[DFT-r2SCAN] Bi₆Ce₂LaSn₃ (No. 12): density of states within about 0.4 eV of the Fermi level = 1.348 states/eV per atom, highest zone-centre vibration of the computed cell = 117.8 cm⁻¹, energy of mixing from LaSnBi2 and CeSnBi2 in the P4/mmm structure = -1.680 meV/atom
[r²SCAN+SOC] CuSbTe (No. 198): density of states within about 0.4 eV of the Fermi level = 0.502 states/eV per atom
[DFT-HSE06] BiSb₅Sr₈ (No. 82): density of states within about 0.4 eV of the Fermi level = 0.638 states/eV per atom
[DFT (LDA)] Nb₇Rh₆ (No. 166): density of states within about 0.4 eV of the Fermi level = 0.911 states/eV per atom
[r²SCAN+SOC] Nb₂Ru₆TaTi₃ (No. 164), neutral ruthenium vacancy (V_Ru) (next to 4 Nb and 4 Ti), periodic cell with 36 atoms: density of states within about 0.4 eV of the Fermi level = 0.772 states/eV per atom
[DFT-HSE06] AsCuLi₂ (No. 164), sodium at the lithium position (Na_Li), site fraction 1/36: density of states within about 0.4 eV of the Fermi level = 0.033 states/eV per atom
[DFT-HSE06] CaCuSn (No. 157): density of states within about 0.4 eV of the Fermi level = 0.383 states/eV per atom
[SOGGA] nickel rhodite (NiRh₂O₄) (No. 141), arsenic at the oxygen position (As_O), site fraction 1/16: density of states within about 0.4 eV of the Fermi level = 0.650 states/eV per atom, spin polarisation near the Fermi level = -38.86 %, net spin moment of the cell = 6.806 μB, largest spin moment on one atom = 1.329 μB
[DFT-r2SCAN] Ba₆Mg₇ (No. 166), indium at the magnesium position (In_Mg) (3-fold site), site fraction 1/14: density of states within about 0.4 eV of the Fermi level = 0.978 states/eV per atom
[DFT-r2SCAN] Al₃Ca₂Pt (No. 166), neutral carbon at an interstitial site (Cᵢ), periodic cell with 24 atoms: density of states within about 0.4 eV of the Fermi level = 0.407 states/eV per atom
[PBEsol+D3(BJ)] Ag₈Al (No. 139): density of states within about 0.4 eV of the Fermi level = 0.282 states/eV per atom
[DFT-HSE06] Ta3B2 (P4/mbm), Zr substituting for Ta (12-fold site), 1 in 24 (remark: doubtful: the average over energy may be far from the value at the Fermi level itself, and can even change the other way): density of states within about 0.4 eV of the Fermi level = 0.240 states/eV per atom
[r²SCAN+rVV10] Ag₂Pt₃ (No. 164), iridium at the platinum position (Ir_Pt) (next to 3 Ag and 9 Pt), site fraction 1/21: density of states within about 0.4 eV of the Fermi level = 0.761 states/eV per atom
[r²SCAN+rVV10] Cu₂InO₄ (No. 88), neutral helium at an interstitial site (Heᵢ), periodic cell with 28 atoms: density of states within about 0.4 eV of the Fermi level = 0.204 states/eV per atom, spin polarisation near the Fermi level = 50.63 %, largest spin moment on one atom = 0.561 μB
[DFT-PBEsol] AuCuMg₄Rh₂ (No. 166), neutral rhodium-on-copper antisite defect (Rh_Cu), periodic cell with 32 atoms: density of states within about 0.4 eV of the Fermi level = 0.334 states/eV per atom
[DFT-r2SCAN] Nb12BiSb3 (Fm-3): density of states within about 0.4 eV of the Fermi level = 0.626 states/eV per atom, energy of mixing from Nb3Bi and Nb3Sb in the Pm-3n structure = 0.499 meV/atom
[SCAN+rVV10] D022 niobium trialuminide, iron at the aluminum position (Fe_Al) (site 2 of 2), site fraction 1/27: density of states within about 0.4 eV of the Fermi level = 0.234 states/eV per atom, spin polarisation near the Fermi level = -14.65 %, net spin moment of the cell = 4.482 μB, largest spin moment on one atom = 2.986 μB
[DFT-HSE06] TaNbMo2 (Pmmm): density of states within about 0.4 eV of the Fermi level = 0.617 states/eV per atom
[DFT-PBEsol] AlGePt₄Sc₂ (No. 38): density of states within about 0.4 eV of the Fermi level = 0.307 states/eV per atom
[DFT-r2SCAN] AgRh₂Zr₂ (No. 127), niobium at the zirconium position (Nb_Zr), site fraction 1/12: density of states within about 0.4 eV of the Fermi level = 0.646 states/eV per atom
[mTASK] Ta3W (P4/mmm): density of states within about 0.4 eV of the Fermi level = 0.975 states/eV per atom
[DFT-HSE06] AlAu₃Y₂Zn₄ (No. 115), silver at the zinc position (Ag_Zn) (site 3 of 3), site fraction 1/16: density of states within about 0.4 eV of the Fermi level = 0.396 states/eV per atom
[r²SCAN+SOC] tantalum disilicide (TaSi₂) (No. 151), tungsten at the silicon position (W_Si), site fraction 1/18: density of states within about 0.4 eV of the Fermi level = 0.310 states/eV per atom
[DFT-r2SCAN] Al₃Fe₄Ge (No. 123), zinc at the aluminum position (Zn_Al) (site 2 of 2), site fraction 1/12 (remark: doubtful: the cells may be in different spin or electronic states, so their differences needn't come from the stated change): density of states within about 0.4 eV of the Fermi level = 0.809 states/eV per atom, spin polarisation near the Fermi level = -7.32 %, net spin moment of the cell = 8.176 μB, largest spin moment on one atom = 2.511 μB